Computed values

A surface O atom (bonded to 2 Hf, and to Hf of the adsorbate; 0.1 Å below the adsorbate-free surface's top heavy atom; O-Hf 2.07 to 2.14 Å, O-adsorbate Hf 2.02 Å; one of 2 alike) beside the adsorbed product of the step O-H* + (O)2Hf(NEtMe)2* → (O)3Hf(NEtMe)* + HNEtMe (earlier: Hf(NEtMe)4 binds at O-H and loses NEtMe as HNEtMe, then the grafted group loses NEtMe as HNEtMe to another O-H) on hydroxylated monoclinic HfO2(001), with 7.6 bridging OH per nm² (coverage 0.95 per nm²) was studied in PBEsol ΔSCF on r²SCAN+rVV10 geometries (remark: its lab check passed, but had no case like this; the product may have lower forms), where its O 1s BE (vs. E$_{vac}$ of the adsorbate-free surface, one-point calibration to experiment) equals 535.18 eV and its O 1s core-level shift with respect to the substrate line equals -0.22 eV.